Simulation summary

Cl atom loss from gaseous PbOCl2 to form PbOCl by PBE0-D3(BJ)//ωB97X-D3(BJ) (remark: not checked against measurements) -> ΔE_diss(0 K) 1.59 eV